Boltzmann equation in the hybrid HSE06 predicts that Mg2SeS [I-42d] (temperature: 300) has a mean lattice thermal conductivity at 300 K by the Boltzmann equation in HSE06 of 13.81 W/(m K), a lattice thermal conductivity in HSE06 at 300 K in the worst direction of 13.6 W/(m K), a ratio of the best direction's lattice thermal conductivity to the worst's at 300 K by the Boltzmann equation in HSE06 of 1.02, a mean width of the phonons, as a share of their frequency, at 300 K by the Boltzmann equation in HSE06 of 0.74 % and a share of the lattice thermal conductivity that is tunnelling between modes at 300 K by the Boltzmann equation in HSE06 of 1.34 %.